First-principles data

Formula & Case & Method & Remark & Result \\
\hline
monoclinic Ga$_{2}$O$_{3}$ & Li-Hf pair (LiGa–HfGa), charge +1, spin 1, on the Ga site with 4 O at a mean 1.84 Å and the Ga site with 6 O at a mean 2.00 Å, about C1 symmetry, nucleus: O with 2 Ga at 1.89 to 2.01 Å and 1 Li at 1.93 Å, 2.99 Å from the atom with the most spin & r²SCAN on HSE06 geometries & - & ¹⁷O quadrupolar coupling constant C$_{Q}$ -11.1 MHz; net unpaired spin inside the atomic Voronoi polyhedron 0.762 electrons \\
cobalt at a Σ7 (0001) twist boundary in hexagonal close-packed ruthenium & substituting for Ru, 0.75 solute atoms per nm² & r2SCAN & - & cobalt solute charge by Bader partitioning 0.22 e \\
GaAs & vacancy-C pair (VAs–CAs), charge +1, spin 1/2, about Cs symmetry, nucleus: Ga with 4 As at 2.45 to 2.47 Å, 3.99 Å from the atom with the most spin & PBEsol on HSE06 geometries & this charge is never the stable one & net unpaired spin inside the atomic Voronoi polyhedron 0.014 electrons \\
single Si atom on freestanding graphene with a pore formed by removing one C₆ ring and replacing the 6 edge atoms with O & at the transition state for passing through & rev-vdW-DF2 on r²SCAN+rVV10 geometries & bonds of the sheet break open & total magnetic moment 1.93 Bohr magnetons \\
pyridine adsorbed on α-quartz SiO2(10-10) with 7.6 vicinal silanols per nm² & coverage 0.76 per nm², intact & r²SCAN+rVV10 & - & q$_{ads}$ (Bader, net) 0.10 e; vacuum energy level shift on adsorption -0.85 eV \\
rearranged form of amorphous HfO2 with F, then modified (O replaced by 2 F: 3.3 per nm²) & recoil ejection of HfF5 from the surface, kick along the outward normal to the group HfF5 as a whole with ligands that it shared with its neighbours, which has 1 Hf-O, 1 Hf-F and 4 F-Hf bonds to the surface and whose Hf lies 2.21 Å below the highest atom, 1.19 nm² cell at 0 K, one trajectory after a recoil of 15.99 eV & r²SCAN molecular dynamics & may be off, as the trajectory didn't conserve energy well; a learned potential made the glass & z(15.97 fs) − z(0) for HfF$_{5}$ 0.52 Å; z(32.35 fs) − z(0) for HfF$_{5}$ 1.01 Å; z(53.14 fs) − z(0) for HfF$_{5}$ 1.56 Å; z(72.81 fs) − z(0) for HfF$_{5}$ 2.04 Å; z(93.38 fs) − z(0) for HfF$_{5}$ 2.51 Å; z(117.95 fs) − z(0) for HfF$_{5}$ 3.04 Å \\
cubic diamond (C) & S-Ge pair (SC–GeC), charge -1, spin 1/2, about Cs symmetry, nucleus: C with 4 C at 1.50 to 1.58 Å, 1.5 Å from the atom with the most spin & r²SCAN on HSE06 geometries & in a test radical the isotropic part was over 25% off the all-electron value & A$_{iso}$(¹³C) 51.3 MHz; axial component b of the carbon-13 hyperfine tensor (A∥ = a + 2b) 1.07 MHz \\
gaseous SiCl3(iPr-amd) & name: trichloro(N,N'-diisopropylacetamidinato)silane & ωB97M-V without VV10//ωB97X-D3(BJ) & not checked against measurements & mean static electronic polarizability volume α′ 26.2 Å3 \\
monoclinic (P21/c) ZrO$_{2}$ with S on 1.56% of the anion sites & stress-free, Zr32O63S cell & r²SCAN+rVV10 & not checked against measurements & relative energy (polar Pca2_1 phase = 0) -38.0 meV per formula unit \\
amorphous oxide of In and Zn in the atomic ratio 1:2 & O atom (neighbours Zn at 1.87 Å (which has 4 O), Zn at 2.06 Å (4 O), In at 2.17 Å (6 O), Zn at 2.18 Å (4 O); 2.55 Å from the defect) at interstitial H (charge -1; as H on metal; nearest metals Zn at 1.6 Å, Zn at 1.7 Å, In at 2.8 Å, Zn at 2.8 Å and Zn at 3.3 Å) & HSE06 on r²SCAN geometries & such values missed their lab check; a learned potential made the glass; usually not the lowest form at this charge & ¹⁷O C_Q 4.94 MHz; electric-field-gradient (EFG) asymmetry η 0.62 \\
SiFI* dissociation to SiF* + I* over Si-terminated HfSi(210) (lattice constants b < c < a) & - & rev-vdW-DF2 & not checked against measurements & reaction energy with each species adsorbed separately -0.03 eV \\
amorphous oxide of Ga and Zn in the atomic ratio 2:1 & O atom (bonded to 2 Ga and 1 Zn; 2.78 Å from the defect) at an O vacancy holding one H (charge +1; as H on metal; the missing O was bonded to 2 Ga and 2 Zn; nearest metals Ga at 1.7 Å, Ga at 2.2 Å, Zn at 2.5 Å, Zn at 2.5 Å and Zn at 2.9 Å) & LAK on r²SCAN geometries & such values missed their lab check; a learned potential made the glass & ¹⁷O C_Q 6.04 MHz \\